Calculated properties

TaRu3RhAl3 [Amm2]
functional: MACE-MPA-0 (machine-learned potential)
lowest optical phonon frequency at Γ (imaginary shown as negative): 117.0 cm^-1

La2CN2O2 [P-3m1]
functional: r2SCAN
lowest optical phonon frequency at Γ (imaginary shown as negative): 89.15 cm^-1
κ_l,avg (300 K): 7.757 W/m-K
κ_ph(300 K) perpendicular to the c axis: 9.263 W/m-K
mean κ_lat of the monoisotopic crystal at T = 300 K: 7.758 W/m-K